[r2SCAN+rVV10] B2S2O9 (C2): calculated layer band gap = 7.99 eV, calculated layer least direct gap = 8.09 eV
[r2SCAN with HSE06 band edges] low quartz (silicon(IV) oxide), Ag_{i} center (remark: further charges may be stable): transition level above valence band (+2/+1) = 0.50 eV, transition level below conduction band (+2/+1) = 7.28 eV, transition level above valence band (+1/-1) = 5.99 eV, transition level below conduction band (+1/-1) = 1.79 eV
[r2SCAN+rVV10 with HSE06 band edges] NH4Y(C2O4)(SO4)·H2O (P21/c), V_{H} center, position 4e, fractional coordinates 0.03, 0.59, 0.26, with the crystal's decomposition phases as atomic reservoirs: formation energy with Fermi level in mid gap = 2.21 eV
[HSE06 hybrid DFT] Ca2TaN3 (Cmc21), (100)-oriented surface, outermost layer Ca, subsurface N, from the bulk band edges: ionization potential = 3.58 eV